Simulation summary

crystal & space group & case & theory & remark & result \\
\hline
HCO adsorbed on Mo(321) precovered with 10.8 F per nm² & - & 1.11 nm² cell & r2SCAN+rVV10//rev-vdW-DF2 & the same calculation in rev-vdW-DF2 missed its lab check on clean surfaces; the layer rearranges into a higher form than its reference, and a lower one may exist & energy of formation from CH$_{4}$(g), H$_{2}$O(g) and H$_{2}$(g) 1.48 eV; E$_{ads}$ − E$_{ads}$(clean surface), positive if weaker 1.27 eV \\
RhSi & No. 62 & iridium impurity atoms dissolved, Δμ$_{i}$ ≤ 0 and vacancy E$_{f}$ ≥ 0 as the only bounds on the rich limits, no limits from other compounds & RPBE on r2SCAN geometries & the same calculation in r2SCAN missed its lab check; may not be converged with the cell's size; this route is in doubt & activation energy for Si-vacancy-mediated diffusion at equilibrium under Rh-rich conditions, referenced to the most stable site 3.09 eV; Si-rich equilibrium activation enthalpy of diffusion via V_Si, with its most stable site as the zero of energy 7.83 eV \\
amorphous indium gallium zinc oxide with an atomic ratio of In:Ga:Zn = 3:1:1 & - & O atom (bonded to 4 In; 2.93 Å from the defect) at interstitial H (charge -1; as H on metal; nearest metals Zn at 1.9 Å, In at 1.9 Å, In at 2.1 Å, In at 3.1 Å and In at 3.2 Å) & r2SCAN meta-GGA & not checked against measurements; a learned potential made the glass; usually not the lowest form at this charge; includes a lasting rearrangement of the glass; without the cell's charged background, about 0.2 eV higher per unit of positive charge; with the core hole its sign may differ & O 1s XPS binding energy shift (initial-state approximation) referenced to the mean of all O sites in the defect-free film 0.00 eV; initial-state O 1s core-level binding energy shift relative to the same atom in the defect-free structure -0.11 eV \\
GaN(0001), with three Cl for every four top Ga atoms & - & one impact of a neutral 15 eV Ar atom, incident along the normal, aimed at a point 0.1 Å from the highest Ga atom, on a line that passes 1.78 Å from Cl 1.8 Å above the top and 1.85 Å from Cl 1.8 Å above the top, slab at 0 K & r2SCAN molecular dynamics & not checked against measurements; one trajectory, not a mean & broken-bond count in the slab among the atoms that remain, after relaxation 6; number of bonds formed in the slab between the remaining atoms after relaxation 3 \\
β-Si$_{3}$N$_{4}$(10-10) with NH$_{2}$ and NH coverages of 4.5 and 4.5 nm⁻² & - & band of the Si-N stretch of NH2 bonded to Si (mixed with the motion of the slab's own bonds; one mode per cell) at the reacting site after the step N-H* + SiMe3(NMe2) → N-SiMe3* + HNMe2, A$_{cell}$ = 1.3 nm² & rev-vdW-DF2 & the product may have lower forms & average length of the stretching bonds 1.739 Å \\
rock salt ZnO with S on 8.33% of the anion sites & - & fully relaxed Zn$_{48}$O$_{44}$S$_{4}$ supercell & DFT-LDA & the same calculation in HSE06 missed its lab check & theoretical band gap (counting any defect levels) 0.82 eV \\
monoclinic HfO$_{2}$ & - & O-site F neighboring Hf-site In, charge -2, on the O site with 3 Hf at 2.04 to 2.14 Å, atom: F with 3 Hf at 2.09 to 2.51 Å and 5 O at 2.25 to 2.54 Å, part of the defect & r2SCAN ΔSCF & such values missed their lab check, which had only other elements & ΔE$_{B}$(F 1s) relative to F_O (q = +1) -2.36 eV; F 1s initial-state CLS vs. F_O (q = +1) -2.03 eV; final-state contribution to the F 1s core-level shift relative to F on the O site in charge state +1 -0.33 eV \\
water attack on cluster-modeled SiGe (Si(GeH$_{3}$)(OH)$_{2}$-GeH$_{3}$) with Si-Ge bond rupture in aqueous solution & - & with 1 more explicit water, in pure H2O, direct path bypassing any adduct & LC-ωPBE-D3(BJ)/SMD//B3LYP-D4 & this method missed its lab check; ωB97M-V's barriers for Ge and SiGe are far above those from measured etch rates & activation free energy at 25 °C (largest rise from the reactants or any earlier minimum) 106.0 kJ mol⁻¹; decadic logarithm of the Eyring–Polanyi rate per bond in s⁻¹ at 25 °C in neat water -5.8 \\
the reaction SiH3SiHSiH3* → SiH3SiH* + SiH3* on Ni/Si-terminated NiSi(010) (axes b < a < c) & - & - & RPBE//rev-vdW-DF2 & not checked against measurements; the surface itself rearranges; an adsorbate has partly split; a pose with a barely broken bond is lower & reaction energy with each species adsorbed separately -0.51 eV \\
bare W(110) & - & W atom (bonded to 6 C, and to W of the surface) of intact adsorbed W(CO)6, coverage 0.88 per nm² & PBEsol ΔSCF on r2SCAN+rVV10 geometries & its lab check passed, but had no case like this; partly dissociated, with a bond stretched by over 18%; at best metastable, as a reacted form is lower; less sure for a transition metal in a compound & W 4f7/2 core-level binding energy (CLBE, Fermi-level reference, aligned to one measured peak) 31.45 eV; W 4f7/2 core-level shift with respect to the substrate line 0.06 eV \\
amorphous Ga-Zn-O with Ga:Zn = 2:1 & - & O atom (bonded to 2 Ga and 1 Zn; 3.51 Å from the defect) at interstitial H (charge -1; as H on metal; nearest metals Ga at 1.6 Å, Ga at 3.3 Å, Ga at 3.4 Å, Ga at 3.5 Å and Ga at 3.5 Å) & r2SCAN meta-GGA & not checked against measurements; a learned potential made the glass; usually not the lowest form at this charge; without the cell's charged background, about 0.2 eV higher per unit of positive charge; with the core hole its sign may differ & O 1s XPS binding energy shift (initial-state approximation) referenced to the mean of all O sites in the defect-free film -0.31 eV; initial-state O 1s core-level binding energy shift relative to the same atom in the defect-free structure 0.02 eV \\
amorphous In-Ga-O with In:Ga = 2:1 & - & O atom (bonded to 3 In and 1 Ga; 2.91 Å from the defect) at interstitial H (charge -1; as a hydroxyl; nearest metals Ga at 2.4 Å, In at 2.6 Å, Ga at 2.8 Å, In at 3.0 Å and In at 3.1 Å) & HSE06 on r2SCAN geometries & such values missed their lab check; a learned potential made the glass; metals trap two of the electrons, and in HSE06 such forms are almost never as stable as charge +1 & NQCC C_Q for ¹⁷O 4.06 MHz \\